Calculated properties

HSE06 run on Sr3WN4 (space group C2/c) finished: computed least direct gap = 3.05 eV, computed band gap with spin-orbit coupling = 3.05 eV, computed least direct gap with spin-orbit coupling = 3.05 eV
r2SCAN+rVV10 run on KZnAsSe3 (space group P21/m) finished: electrons per atom (filled shells, As 4p) = 2.7, electrons per atom (filled shells, Se 4p) = 4.8, band centre from the valence band top (filled shells, Se 4p) = -2.12 eV